First-principles data

We ran r2SCAN + T-matrix on an interstitial Cr atom (Crᵢ) in zinc blende BN (charge state q = 0) (remark: not checked against measurements; rough, as an atom is too loosely held to be harmonic) and found that its minimum resonant phonon-scattering frequency, sharp or broad, from the phase shifts δ(ω) is 2.0 THz.